First-principles data

Q: What does MVS give for the CsInBiH (11-20) surface (space group P3m1, trigonal) (film thickness 7.1 Å)?
A: The E_vac − E_CBM is 2.36 eV.

Q: What does r²SCAN give for the Li4OBr2 (100) surface (space group I4/mmm, tetragonal) (film thickness 9.7 Å)?
A: The calculated energy gap is 4.41 eV.

Q: What does r²SCAN give for Au4InSn2Sb (space group Pmm2)?
A: The calculated energy gap is 0.00 eV.

Task: estimate the r²SCAN result for a Pb substitutional on Sr in tetragonal SrCuO2 (1-in-8 replacement).
Answer: substitution energy 4.36 eV